First-principles data

Hf5Pd (Cmmm), [100] axis strained uniaxially by +1%; vdW-DF2; volume: 22.2 Å³ per atom
W4ReMo3Sn4 (Amm2); hybrid DFT (HSE06); volume: 18.3 Å³ per atom
Ca2TaPt4Si3 (P-4m2); rev-vdW-DF2; volume: 18.1 Å³ per atom
Ba3Sc2Bi4 (C2/m), +0.75% (100) biaxial strain; DFT (r2SCAN); volume: 40.1 Å³ per atom
Au5Ge (C2/m); DFT (PBEsol); volume: 17.3 Å³ per atom
Mg3La2O6 (R3m); hybrid DFT (HSE06); volume: 15.2 Å³ per atom
Cu2ZnPbSe4 (I-42m); vdW-DF-cx; volume: 24.6 Å³ per atom
PdPtAgZn (I4/mmm); DFT-LDA; volume: 14.3 Å³ per atom